DFT results

Formula & System & Method & Remark & Thermochemical threshold energy at 0 K [eV] \\
\hline
dissociative electron ionisation of an isolated ZrF$_{3}$(NH$_{2}$) molecule into ZrF$_{2}$(NH$_{2}$)⁺, atomic fluorine and 2 outgoing electrons & - & r2SCAN-D4//ωB97X-D3(BJ) & not checked against measurements & 13.68 \\
the gas-phase dissociative electron attachment e⁻ + AsO2F → AsOF + O⁻ & - & ωB97M-V//ωB97X-D3(BJ) & not checked against measurements & 1.01 \\
gas-phase dissociative electron attachment e⁻ + AlMe(OtBu) → Al(OtBu) + CH3⁻ & - & PBE0-D3(BJ)//ωB97X-D3(BJ) & not checked against measurements & 1.53 \\
the gas-phase dissociative ionization e⁻ + SnEt3Cl → SnEt3⁺ + Cl + 2 e⁻ & - & r2SCAN-D4//ωB97X-D3(BJ) & not checked against measurements & 10.41 \\
the gas-phase dissociative electron attachment e⁻ + BiH → Bi⁻ + H & - & CCSD(T)//ωB97X-D3(BJ) & not checked against measurements & 1.08 \\
gas-phase dissociative ionization e⁻ + AsCl2(OtBu) → AsCl2⁺ + OtBu + 2 e⁻ & - & B2GP-PLYP-D3(BJ)//ωB97X-D3(BJ) & not checked against measurements & 11.82 \\
gas-phase dissociative ionization e⁻ + AlH2(iBu) → AlH(iBu)⁺ + H + 2 e⁻ & - & r2SCAN-D4//ωB97X-D3(BJ) & not checked against measurements & 9.62 \\
gas-phase dissociative ionization e⁻ + Sb(SiMe3) → Sb + SiMe3⁺ + 2 e⁻ & - & ωB97M-V//ωB97X-D3(BJ) & not checked against measurements & 8.44 \\
gas-phase ion-pair dissociation e⁻ + ICN → CN⁻ + I⁺ + e⁻ & parent molecule: cyanogen iodide & r2SCAN-D4//ωB97X-D3(BJ) & not checked against measurements & 9.93 \\
dissociative electron ionisation of an isolated SiF$_{2}$Cl$_{2}$ molecule into SiF$_{2}$Cl⁺, atomic chlorine and 2 outgoing electrons & - & B2GP-PLYP-D3(BJ)//ωB97X-D3(BJ) & not checked against measurements & 13.38 \\
the gas-phase ion-pair formation e⁻ + WH2F4 → WH2F3⁺ + F⁻ + e⁻ & - & B2GP-PLYP-D3(BJ)//ωB97X-D3(BJ) & not checked against measurements & 10.06 \\
the gas-phase dissociative electron attachment e⁻ + InCl2(OMe) → InCl(OMe)⁻ + Cl & - & PBE0-D3(BJ)//ωB97X-D3(BJ) & not checked against measurements & 0.75 \\
the gas-phase dissociative electron attachment e⁻ + HNO3 → NO3 + H⁻ & parent molecule: nitric acid & B2GP-PLYP-D3(BJ)//ωB97X-D3(BJ) & not checked against measurements & 3.80 \\
gas-phase dissociative ionization e⁻ + Hf(NMe2)2(OH) → Hf(NMe2)2 + OH⁺ + 2 e⁻ & - & B2GP-PLYP-D3(BJ)//ωB97X-D3(BJ) & not checked against measurements & 18.37 \\
gas-phase dissociative ionization e⁻ + SiH3(NEtMe) → SiH3 + NEtMe⁺ (rearranged) + 2 e⁻ & - & CCSD(T)//ωB97X-D3(BJ) & not checked against measurements & 9.03 \\
dissociative electron ionisation of an isolated ReI$_{2}$ molecule into ReI⁺, atomic iodine and 2 outgoing electrons & - & CCSD(T)//ωB97X-D3(BJ) & not checked against measurements & 10.80 \\
fragmentation of a free TeO molecule into the Te⁻ anion and atomic oxygen upon electron capture & - & r2SCAN-D4//ωB97X-D3(BJ) & not checked against measurements & 2.03 \\
dissociative electron attachment to gas-phase IrOCl yielding Cl⁻ and IrO & - & CCSD(T)//ωB97X-D3(BJ) & not checked against measurements; some of this molecule's thresholds have a large triples correction; spin-contaminated; a ground state's spin is unsure & 0.80 \\
gas-phase dissociative ionization e⁻ + SiH3Ph → SiH3 + Ph⁺ + 2 e⁻ & - & B2GP-PLYP-D3(BJ)//ωB97X-D3(BJ) & not checked against measurements & 12.33 \\
gas-phase dissociative ionization e⁻ + WO2Et2 → W(O)Et2 + O⁺ + 2 e⁻ & - & B2GP-PLYP-D3(BJ)//ωB97X-D3(BJ) & not checked against measurements; a ground state's spin is unsure & 21.47 \\
the gas-phase ion-pair formation e⁻ + GeCl3(OEt) → GeCl2(OEt)⁺ + Cl⁻ + e⁻ & - & r2SCAN-D4//ωB97X-D3(BJ) & not checked against measurements & 8.20 \\
dissociative electron ionisation of an isolated Pb(OH)$_{4}$ molecule into Pb(OH)$_{3}$⁺, neutral OH and 2 outgoing electrons & - & CCSD(T)//ωB97X-D3(BJ) & not checked against measurements & 11.23 \\
gas-phase dipolar dissociation e⁻ + Ru(CO)$_{3}$(PF$_{3}$) → Ru(CO)$_{2}$(PF$_{3}$)⁻ + CO⁺ + e⁻ & - & ωB97M-V//ωB97X-D3(BJ) & not checked against measurements & 14.00 \\
gas-phase dissociative electron attachment e⁻ + LaEtCl2 → LaCl2 + C2H5⁻ & - & PBE0-D3(BJ)//ωB97X-D3(BJ) & not checked against measurements & 3.03 \\
the gas-phase dissociative electron attachment e⁻ + SiHMe2Cl → SiMe2Cl⁻ + H & - & ωB97M-V//ωB97X-D3(BJ) & not checked against measurements & 2.41 \\
gas-phase dissociative ionization e⁻ + SiCpMe → SiMe + Cp⁺ + 2 e⁻ & - & r2SCAN-D4//ωB97X-D3(BJ) & not checked against measurements & 11.11 \\
gas-phase dissociative ionization e⁻ + Te(NMe2)(OH) → Te(NMe2)⁺ + OH + 2 e⁻ & - & ωB97M-V//ωB97X-D3(BJ) & not checked against measurements; spin-contaminated & 10.23 \\
the gas-phase dissociative ionization e⁻ + SnCl(NH2) → SnCl + NH2⁺ + 2 e⁻ & - & CCSD(T)//ωB97X-D3(BJ) & not checked against measurements & 14.41 \\
gas-phase dissociative ionization e⁻ + GaH3(NHMe2) → GaH3 + HNMe2⁺ + 2 e⁻ & - & ωB97M-V//ωB97X-D3(BJ) & not checked against measurements & 9.22 \\
fragmentation of a free Mn(O$_{2}$CH) molecule into Mn⁺ + O$_{2}$CH⁻ by inelastic electron scattering & - & ωB97M-V//ωB97X-D3(BJ) & not checked against measurements & 7.69 \\
reaction Co(O)H$_{2}$(g) + e⁻ → Co(O)H⁺(g, rearranged) + H⁻(g) + e⁻ & - & r2SCAN-D4//ωB97X-D3(BJ) & not checked against measurements; a species has a lower, rearranged form; the neutral has a lower form & 8.24 \\
gas-phase dissociative electron attachment e⁻ + BH(NMe2)2 → B(NMe2)2⁻ + H & - & B2GP-PLYP-D3(BJ)//ωB97X-D3(BJ) & not checked against measurements & 4.60 \\